First-principles data

Within r2SCAN+rVV10 and r2SCAN, ordered MgTe$_{0.8}$Se$_{0.2}$ in P3m1 is found to have a Raman shift Δν̃ of the most intense peak of 238 cm-1, an area fraction of the most intense Raman line in per cent of 29, a Raman efficiency of the strongest peak of 39 ×10⁻⁹ per cm per sr, a Raman scattering efficiency dS/dΩ summed over all modes of 140 ×10⁻⁹ per cm per sr and a mean optical dielectric constant of 4.86. As$_2$Se$_2$S in C2/m was studied in r2SCAN+rVV10 and r2SCAN, where its Raman shift Δν̃ of the most intense peak equals 164 cm-1, its area fraction of the most intense Raman line in per cent equals 21, its Raman efficiency of the strongest peak equals 50000 ×10⁻⁹ per cm per sr, its Raman scattering efficiency dS/dΩ summed over all modes equals 240000 ×10⁻⁹ per cm per sr and its mean optical dielectric constant equals 13.91.